Computed values

Task: estimate the HSE06 + one-dimensional multiphonon theory result for F on O's site in alpha-quartz GeO2 (space group P3121) (net spin 1 μB at charge 0 and 0 μB at charge -1, in a metastable form at charge 0) (remark: one charge is never the lowest (negative U); it has rearranged away from the named sites; the carrier moves to other atoms on the way, and a lower barrier may exist; one vibration describes it poorly; other routes probably dominate; depends on where the coupling is taken; such values missed their lab check badly, and real capture can be far faster).
Answer: direct multiphonon capture cross-section at 300 K (hole capture at charge -1) 1.4e-18 cm², direct multiphonon capture cross-section at 150 K (hole capture at charge -1) 5.8e-19 cm², direct multiphonon capture cross-section at 450 K (hole capture at charge -1) 4.8e-18 cm², direct multiphonon capture coefficient at 300 K (hole capture at charge -1) 5.1e-12 cm³/s and activation energy of the capture cross-section near 300 K (hole capture at charge -1) 0.06 eV

Q: What does HSE06 + one-dimensional multiphonon theory give for interstitial O in monoclinic ZrO2 (space group P21/c) (net spin 1 μB at charge +1 and 0 μB at charge 0) (remark: one charge is never the lowest (negative U); one vibration describes it poorly; the host also self-traps holes; from an extrapolated curve; such values missed their lab check badly, and real capture can be far faster)?
A: The direct multiphonon capture cross-section at 300 K (hole capture at charge 0) is 1.3e-15 cm², the direct multiphonon capture cross-section at 150 K (hole capture at charge 0) is 1.5e-15 cm², the direct multiphonon capture cross-section at 450 K (hole capture at charge 0) is 1.2e-15 cm², the direct multiphonon capture coefficient at 300 K (hole capture at charge 0) is 8.1e-09 cm³/s and the activation energy of the capture cross-section near 300 K (hole capture at charge 0) is 0.00 eV.

Q: What does HISS + one-dimensional multiphonon theory with HSE06 coupling give for a substitutional Se atom (SeC) in cubic diamond (C) (net spin 1 μB at charge -1 and 0 μB at charge -2, in a metastable form at charge -1) (remark: such values missed their lab check badly, and real capture can be far faster)?
A: The direct multiphonon capture cross-section at 300 K (electron capture at charge -1) is 7.6e-18 cm².

Q: What does DD-r2SCAN + one-dimensional multiphonon theory with HSE06 coupling give for Li on Ga's site next to Zn on Ga's site in wurtzite GaN (space group P63mc) (net spin 1 μB at charge 0 and 2 μB at charge -1, in a metastable form at charge -1) (remark: from an extrapolated curve; such values missed their lab check badly, and real capture can be far faster)?
A: The direct multiphonon capture cross-section at 300 K (electron capture at charge 0) is 2.8e-14 cm².